According to r2SCAN on r2SCAN+rVV10 geometries, a surface W atom (bonded to 10 W, and to N of the adsorbate; 0.2 Å above the adsorbate-free surface's top heavy atom; one of 3 alike) beside intact adsorbed Zr(NMe2)4 on clean W(110) (surface coverage 0.88 nm⁻²) (remark: at best metastable, as a reacted form is lower) has a Bader charge on W in the ground state of 0.17 e, a Bader atomic charge q(W) in the core-hole final state, hole charge counted of -0.43 e and a range (max − min) of W 4f7/2 shifts over like atoms in the initial-state approximation of 0.11 eV.